| Compound | Case | Functional | Remark | Activation energy relative to the separately adsorbed reactants [eV] |
|---|---|---|---|---|
| conversion of surface-bound cyclo[C(CHCH3)CHCH(O)CHCHCH] to cyclo[C(CHCH2)CHCH(O)CHCHCH] by O adatoms, with OH* as co-product, on Mo(111) | - | optB88-vdW//rev-vdW-DF2 | the same calculation in rev-vdW-DF2 missed its lab check | 0.94 |
| CH3CH* + O* → CH3C* + OH* step on the (10-15) surface of Ru | - | rev-vdW-DF2 | this method missed its lab check | 1.45 |
| the reaction NH2* + O* → NH* + OH* on Si-terminated IrSi(011) (axes b < a < c) | - | RPBE//rev-vdW-DF2 | a lower minimum lies just before the saddle | 0.18 |
| reaction Rh(acac)(cod)* + O* → Rh(CH3C(O)CHC(CH2)O)(cod)* + OH* on Rh(111) | acac: acetylacetonate, cod: 1,5-cyclooctadiene | RPBE//rev-vdW-DF2 | - | 1.06 |
| hydrogen abstraction from H2O* by acac*, yielding OH* and Hacac*, on Ir(111) | Hacac: acetylacetone (enol), acac: acetylacetonate | r2SCAN+rVV10//rev-vdW-DF2 | the same calculation in rev-vdW-DF2 missed its lab check; the top lies below the separated reactants or products | 0.15 |
| CoCl* + H* → Co* + HCl* on the silicon-terminated (111) surface of CoSi2 | - | rev-vdW-DF2 | this method missed its lab check | 1.31 |
| NiCl2_ads + Al_ads → AlCl_ads + NiCl_ads on (Al,Ni)-terminated NiAl(110) | - | RPBE//rev-vdW-DF2 | a lower minimum lies just before the saddle | 0.12 |
| reaction TiF* + H* → Ti* + HF* on Al-terminated γ-TiAl(110) | - | rev-vdW-DF2 | this method missed its lab check; the saddle is only one stage's, and another may be higher; DFT didn't follow the whole path; the top lies below the separated reactants or products | 2.48 |
| the reaction N(CH3)2* + N2H4* → HN(CH3)2* + NH2NH* on N/Ti-terminated TiN(100) | - | r2SCAN+rVV10//rev-vdW-DF2 | the same calculation in rev-vdW-DF2 missed its lab check; a lower minimum lies just before the saddle; the top lies below the separated reactants or products | -0.42 |
| reaction Cu(hfac)* + O* → Cu* + CF3C(O)2CHC(CF3)O* on Cu(111) | hfac: hexafluoroacetylacetonate | RPBE//rev-vdW-DF2 | the saddle is only one stage's, and another may be higher; DFT didn't follow the whole path | 1.45 |
| reaction Ti(CH3CH(CH3)O)2* + H* → Ti(CH3CH(CH3)O)* + CH3CH(CH3)OH* on Al-terminated Al3Ti(110) | - | r2SCAN+rVV10//rev-vdW-DF2 | the same calculation in rev-vdW-DF2 missed its lab check; may include the slab's own magnetism; the saddle is only one stage's, and another may be higher; DFT didn't follow the whole path | 2.17 |
| elementary step *AlH3F + *WOF3 → *WHOF3 + *AlH2F on the W(110) surface | - | RPBE//rev-vdW-DF2 | the saddle is only one stage's, and another may be higher; DFT didn't follow the whole path | 1.48 |